DFT results

Sc3PbC (Pm-3m) by r2SCAN meta-GGA => EFG tensor eigenvalue Vzz for Sc -11.2 ×10²¹ V/m², quadrupole asymmetry parameter for scandium 0.00, Sc quadrupolar coupling magnitude 59.8 MHz, max. NQR freq. (Sc) 12.8 MHz, EFG tensor eigenvalue Vzz for Pb 0.00 ×10²¹ V/m², EFG tensor eigenvalue Vzz for C 0.00 ×10²¹ V/m²
Zr3CrCo8 (R3m) by r2SCAN meta-GGA => EFG tensor eigenvalue Vzz for Cr 0.27 ×10²¹ V/m², quadrupole asymmetry parameter for chromium 0.00, Cr quadrupolar coupling magnitude 0.974 MHz, max. NQR freq. (Cr) 0.487 MHz
Ag1 Ba1 Ge2 Pd1 (I-4m2) by r2SCAN meta-GGA => EFG tensor eigenvalue Vzz for Ba 0.81 ×10²¹ V/m², quadrupole asymmetry parameter for barium 0.00, Ba quadrupolar coupling magnitude 4.62 MHz, max. NQR freq. (Ba) 2.31 MHz, EFG tensor eigenvalue Vzz for Pd 4.12 ×10²¹ V/m², quadrupole asymmetry parameter for palladium 0.00
cubic Cs2AgSbCl6 by r2SCAN+rVV10 => EFG tensor eigenvalue Vzz for Cs 0.00 ×10²¹ V/m², EFG tensor eigenvalue Vzz for Ag 0.00 ×10²¹ V/m², EFG tensor eigenvalue Vzz for Sb 0.00 ×10²¹ V/m², EFG tensor eigenvalue Vzz for Cl 13.1 ×10²¹ V/m², quadrupole asymmetry parameter for chlorine 0.00, Cl quadrupolar coupling magnitude 25.9 MHz
Co3 Dy1 Ga2 (P6/mmm) by r2SCAN meta-GGA => EFG tensor eigenvalue Vzz for Ga -9.84 ×10²¹ V/m², quadrupole asymmetry parameter for gallium 0.81, Ga quadrupolar coupling magnitude 40.7 MHz, max. NQR freq. (Ga) 22.5 MHz
Cu1 K2 S4 V1 (Fddd) by r2SCAN+rVV10 => EFG tensor eigenvalue Vzz for S 3.45 ×10²¹ V/m², quadrupole asymmetry parameter for sulfur 0.98, S quadrupolar coupling magnitude 5.79 MHz, max. NQR freq. (S) 3.32 MHz
Br3 Ca1 In1 (Cmcm) by r2SCAN+rVV10 => EFG tensor eigenvalue Vzz for Ca 0.58 ×10²¹ V/m², quadrupole asymmetry parameter for calcium 0.92, Ca quadrupolar coupling magnitude 0.572 MHz, max. NQR freq. (Ca) 0.111 MHz, EFG tensor eigenvalue Vzz for In 1.57 ×10²¹ V/m², quadrupole asymmetry parameter for indium 1
Cd2 Hg1 O3 (Imm2) by r2SCAN meta-GGA => EFG tensor eigenvalue Vzz for Cd 0.60 ×10²¹ V/m², quadrupole asymmetry parameter for cadmium 0.56